MACE-MPA-0 (machine-learned potential) predicts that Ba2TaSnO6 (P4/mmm) (at 12 gigapascals) has a cell volume per atom of 13.6 Å^3/atom.

LAK gives Ti4NiCu (P4/mmm) (remark: doubtful: it includes the strain energy of another functional's geometry) an E_f of -0.15 eV per atom.

rVV10 predicts that Te5Se3O16 (Pm) (remark: doubtful: the cell and its end members may not have kept one structure) has a mixing energy relative to SeO2 and TeO2 in the P42/mbc structure of -5.374 meV/atom.

GGA-PBEsol gives Ta2CrFe (Fm-3m) (+3% biaxial strain in the (001) plane) a minimum optical phonon frequency ω_min at the Γ point (imaginary modes negative) of 147.9 1/cm.

r²SCAN gives Ga5AlP6 (P31m) a ρ of 3.825 g/cm3, an average nearest-neighbor distance of 2.360 angstrom, an a-axis length of 6.662 angstrom, a lattice constant c of 6.341 angstrom and an average distance from the P site to its 4 nearest neighbors of 2.363 angstrom.

GGA-PBEsol gives Pb5Si3 (P-43m) a minimum optical phonon frequency ω_min at the Γ point (imaginary modes negative) of 14.05 1/cm.

DFT-LDA predicts that Cd4ZnS3Se2 (Imm2) has an E_f of -0.64 eV per atom.

GGA-PBEsol gives K2BaMo2O8 (R-3m) (-1% [1-100] uniaxial strain) a calculated VBM–CBM gap of 4.43 eV.